DFT results

We ran r²SCAN on Sr₂ScAlO₆ [Fm3̄m, No. 225] and found that its formation energy is -2.95 eV per atom.